Computed values

nickel(II) oxide (space group R3̄m, rhombohedral) by DFT-PBEsol -> lattice parameter a 2.923 Å, c-axis length 7.088 Å [experiment: a = 4.18 Å (NaCl type, rhombohedrally distorted)]
AlIn₃N₄ (space group Cm, monoclinic) by GFN1-xTB (tight binding) -> V/N 16 A^3/atom
ScGaAlN3 (space group Imm2) by DFT-HSE06 -> computed bandgap 2.9 eV
rutile germania (001) (space group P4₂/mnm, tetragonal), film thickness 4.3 Å by DFT-PBE -> valence band maximum below the vacuum level 6.7 eV
SnInPt (010) (space group Pmmn, orthorhombic), film thickness 4.5 Å by DFT-PBEsol -> work function 4.4 eV
ZnCdSb₃I (space group Cc, monoclinic) by DFT (LDA) -> electron band mass 0.22 mₑ
L12 In₃Y, neutral In-on-Y antisite, 32-atom supercell, In-rich conditions by DFT-PBEsol (remark: doubtful) -> defect formation enthalpy ΔHf 0.8 eV
SnZn₂SiN₄ (space group Pc, monoclinic) by DFT-PBE -> mean Sn–neighbor distance (4 nearest neighbors) 2.052 Å
aluminum tantalate (001) (space group C2/m, monoclinic), film thickness 6.1 Å by r2SCAN+D3(BJ)-ATM -> surface energy per unit area 1.0 J m-2
ScAlN2 (space group Cm) by mBJ -> electron band mass 1.83 mₑ
AlGaIn₂Sb₄ (space group P4̄m2, tetragonal), Ga-site Si, sublattice concentration 1/4 by DFT-r2SCAN -> lattice parameter a 4.512 Å, c-axis length 12.66 Å, average of the 4 shortest interatomic distances from the doping site 2.654 Å, volume change per atom 0.374 %
Ta2Ga3Ag3 (space group P-4m2) by rSCAN -> near-Fermi-level density of states (DOS, window half-width ≈ 0.4 eV) 0.676 states/eV per atom
ZnK₂S₂O₆ (space group R3̄m, rhombohedral) by SevenNet-0 (machine-learned potential) -> bulk modulus 50 GPa
HfO2 (space group P42/nmc), (100) surface, 3.6 Å film by revPBE -> E_vac − E_CBM 2.1 eV [experiment: HfO2 (phase not stated): electron affinity = 2.7 eV]
SnPtSe3S, sheet by PBE0@PBE -> E_vac − E_CBM 4.1 eV
Ta₃HfC₄ (space group R3̄m, rhombohedral), C-site B (next to 2 Hf and 4 Ta), +3% biaxial strain in the (111) plane, 1/16 doping by DFT-PBE -> near-Fermi-level density of states (DOS, window half-width ≈ 0.4 eV) 0.312 states/eV per atom
GeSi₂C₂Sn (space group P3m1, trigonal), neutral Si-on-Sn antisite, supercell size: 24 atoms by MS2 -> near-Fermi-level density of states (DOS, window half-width ≈ 0.4 eV) 0.101 states/eV per atom
Mg3ZnO4 (space group Pm-3m), In substituting for Mg, 1 in 12 by DFT-PBEsol (remark: doubtful) -> total spin moment per cell 0.330 Bohr magnetons, highest spin magnetic moment among all atomic sites 0.021 Bohr magnetons
WSSe (space group P3m1), sheet, 2 layers by HSE03 -> valence band maximum below the vacuum level 4.9 eV
beta-iron monoboride (010) (space group Pnma, orthorhombic), film thickness 8.8 Å by DFT-PBEsol -> magnetic moment 0.6 μB/atom
lithium metaborate (110) (space group I4̄2d, tetragonal), film thickness 7.4 Å by DFT-PBE -> E_vac − E_CBM 1.0 eV
AgIrSi₂ (100) (space group Pmn2₁, orthorhombic), film thickness 5.4 Å by DFT-PBEsol -> ⟨dNN⟩ 2.362 Å, separation of the film's two opposite outermost atomic planes 3.887 Å, shortest interatomic contact 2.309 Å
NbTi₃N₄ (space group Cmmm, orthorhombic) by WC -> near-Fermi-level density of states (DOS, window half-width ≈ 0.4 eV) 0.441 states/eV per atom
LiNiP (space group P4/nmm), (100) surface, 9.3 Å film by DFT-PBE -> work function 4.3 eV
Na2Ag2SeTe (space group P4mm) by PET-MAD-S 1.6 (machine-learned potential) -> V/N 24 A^3/atom
W₂MoTaCN₃ (space group P3m1, trigonal) by DFT-r2SCAN -> V/N 10 A^3/atom
SnBiSbSe4 (space group R3m) by rev-vdW-DF2 -> lattice parameter a 4.141 Å, c-axis length 39.57 Å
Al₅P₃N₂ (112̄0) (space group R3m, rhombohedral), film thickness 3.6 Å by DFT-HSE06 -> computed bandgap 2.8 eV
Pb₃SnPdFe (space group C2, monoclinic) by SevenNet-0 (machine-learned potential) -> V/N 23 A^3/atom
Zn₆S₂Se₃Te (space group P3m1, trigonal), Se-site As (site 1 of 3), sublattice concentration 1/9 by DFT-r2SCAN (remark: doubtful) -> computed largest eigenvalue gap in the neighborhood of the Fermi level 1.148 eV
Sn₄S₅Se₃ (space group Pm, monoclinic), 2D sheet, 2-layer-thick film by DFT (LDA) (remark: doubtful) -> valence band maximum below the vacuum level 6.2 eV
niobium, slab model of the (111) surface, approximately 8 Å thick, with Ta on the outermost Nb sites by DFT-PBE -> near-Fermi-level density of states (DOS, window half-width ≈ 0.2 eV) 1.251 states/eV per atom